DD-RSH-CAM with spin-orbit coupling gives BaSrY2Al2Ti2O12 (space group Cm, monoclinic) a calculated energy by which the lowest direct gap exceeds the band gap with the DD-RSH-CAM functional of 0.00 eV.
r2SCAN gives La2Cu3Ga5 (space group P4mm, tetragonal) an intrinsic resistivity at 300 K of 22 μΩ·cm.
r²SCAN+rVV10 gives the (112) surface of Ba4AgHgGeAs (space group P4/mmm) a WF of 2.7 eV.
r²SCAN+rVV10 predicts that the (100) surface plane of Sb2TeS5 (space group Cmcm, orthorhombic) (remark: perhaps lowered by a distortion) has a surface energy γ of 0.2 J/m².
PBEsol, for the best-conducting or the mean polarisation predicts that MgTi2WN4 (space group P63/mmc, hexagonal) (wavelength: 633, thickness: 10) (remark: above a zero of ε1 at 2.01 eV that is too damped to count) has a ħω_p of the lowest plasmon (most conductive polarisation or polarisation average) of 15.59 eV.
r²SCANh gives BiTa7O19 (space group P-6c2, hexagonal) a calculated bandgap of 4.3 eV.
HSE06 predicts that InP8N14 (space group Pmm2) has a magnetization M of 0.0 μ_B/atom.
r2SCAN gives chalcopyrite-type zinc silicon phosphide a phonon thermal conductivity κ_ph in the direction where it is highest, from the Boltzmann equation with r2SCAN at 300 K of 27.88 W m-1 K-1.